DFT results

1. Ba3Se2Po(10-10) surface in #164, 12.3 Å thick: DFT-HSE06 computed smallest direct gap 1.947 eV
2. Bi2Pd in Pa-3, Pb substituting for Bi, 1 in 16: SCAN density of states within about 0.4 eV of the Fermi level 0.464 states/eV per atom
3. BaY3Ru in P63/mmc, neutral Ba vacancy, 30-atom cell: optB88-vdW density of states within about 0.4 eV of the Fermi level 1.006 states/eV per atom
4. Co2BaN2(101) surface in #140, 10.0 Å thick: DFT-r2SCAN density of states within about 0.2 eV of the Fermi level 0.441 states/eV per atom
5. TaCs3O4(100) surface in #121, 15.3 Å thick: DFT-HSE06 mean distance to the nearest neighbour 2.253 Å, distance between the film's outermost nuclei 14.00 Å, shortest distance between two atoms 1.849 Å
6. VBa2O4 in #14: B3PW91 computed gap between filled and empty levels 2.676 eV, largest spin moment on one atom 0.884 μB
7. TcCa2LiH6 in #225, Mo incorporated on the Tc sublattice (MoTc), 1 of 4 replaced: PBEsol+DMFT largest lasting moment of a d shell in the paramagnet 0.980 μB, largest instantaneous moment of a d shell 1.610 μB
8. ZrSc3(11-20) surface in #187, 9.8 Å thick: TM (remark: doubtful: it includes the strain energy of another functional's geometry) surface energy 1.59 J/m2
9. ZnCu2Au, (100) film, approximately 8 Å thick: DFT-PBEsol lattice constant a 3.753 Å, lattice constant b 7.557 Å, mean distance to the nearest neighbour 2.600 Å, height between the outermost atoms 5.626 Å
10. Al5NiPtBa in #44: DFT-PBEsol volume 18.7 Å³/atom
11. PtVS4 in #12: rVV10 magnetic moment 0.17 μB/atom
12. NbCrCo in Amm2, neutral Cr vacancy (site 2 of 3), 36-atom cell: HISS density of states within about 0.4 eV of the Fermi level 0.698 states/eV per atom
13. Cd4ZnSeTe4 in Cm, (010) surface, 6.7 Å film: DFT-HSE06 computed band gap 2.31 eV
14. Pd3Ba8P in #166: DFT-PBEsol density of states within about 0.4 eV of the Fermi level 0.790 states/eV per atom
15. Ta5As2P3 in P-6m2, Ge substituting for As, 1 in 6: PET-OMat-S (machine-learned potential) substitution energy 0.92 eV
16. Y3As2Bi(10-10) surface in #164, 10.7 Å thick: DFT-r2SCAN mean distance to the nearest neighbour 2.802 Å, distance between the film's outermost nuclei 9.307 Å, shortest distance between two atoms 2.692 Å